adsorbed N$_2$H$_4$ on Mo(110) with preadsorbed CO at 7.1 per nm², supercell area of 1.12 nm² by rev-vdW-DF2 (remark: this method missed its lab check on clean surfaces) → adsorption energy (negative if bound) -2.30 eV, change in adsorption energy from the clean surface (positive if weaker) -0.56 eV
adsorbed HI on Ir(111) (cyclopentadienyl precoverage 1.9 nm⁻²), supercell area of 1.61 nm² by rev-vdW-DF2 (remark: this method missed its lab check on clean surfaces; the layer rearranges into a lower form than its reference) → adsorption energy (negative if bound) -0.48 eV